* CdSiCTe in R3m, #160, (11$\bar{2}$0) surface plane, 7.8 Å thick layer: DFT-r2SCAN E$_{surf}$ 0.45 J/m2